Within HSE06, W on Hf's site next to a vacancy of Hf in HfZrO4 [Pc] (polar orthorhombic phase, Hf and Zr in alternate (001) planes, charge -3, spin 1/2, about C1 symmetry, nucleus: Zr with 7 O at 1.94 to 2.46 Å, 3.87 Å from the atom with the most spin) (remark: hardly checked against measurements for such a metal; the isotropic part lacks core polarization) is found to have a Zr-91 spin-dipolar hyperfine constant A_dip (A∥ = A_iso + 2A_dip) of -0.63 MHz. Within HSE06, the silicon–silicon complex (Si_Zr–Si_Zr) in monoclinic zirconia (charge -1, spin 1/2, about C1 symmetry, nucleus: Zr with 7 O at 2.03 to 2.31 Å, 5.79 Å from the atom with the most spin) (remark: hardly checked against measurements for such a metal; this charge is never the stable one; the orbital term is left out, and may be large; the isotropic part lacks core polarization) is found to have a Zr-91 spin-dipolar hyperfine constant A_dip (A∥ = A_iso + 2A_dip) of 0.57 MHz.